DFT results

We ran rVV10 on Zr4S2TeSe5 (No. 1) (remark: doubtful: it relaxed to a cell whose proportions differ from the given one's by over 8%) and found that its atomic volume is 26 Å³/atom. When Ni3Cu (No. 123) is calculated with r2SCAN, the magnetic moment per atom is 0.5 μB per atom. When Rb3Tl2InO6 (No. 12) is calculated with TASK (remark: doubtful), the orientationally averaged effective hole mass (harmonic average) is 1.806 mₑ. When Hg2GeSiAs4 (I-42m) (on the lattice of Cd2GeSiAs4) is calculated with HSE06, the density of states within about 0.2 eV of the Fermi energy is 0.060 states/eV per atom. We ran r2SCAN+SOC on Hf2N2S (I4/mmm) and found that its atomic volume is 20 Å³/atom. We ran PBEsol on CdMg2S2O (No. 8) and found that its atomic volume is 19 Å³/atom. When Ca2AuO2Br (R-3m) (-3% biaxial strain in the (0001) plane) is calculated with r2SCAN, the elastic strain energy is 15.01 meV per atom and the average in-plane stress (σxx + σyy)/2 (tensile > 0) is -4.182 GPa. We ran HSE06 on LaWF6 (Fm-3m) (on the lattice of ScWF6) (remark: doubtful: the result may have an error that comes from the set-up or the analysis) and found that its lowest q = 0 optical phonon frequency ν_opt (minus sign if imaginary) is -1616 cm⁻¹.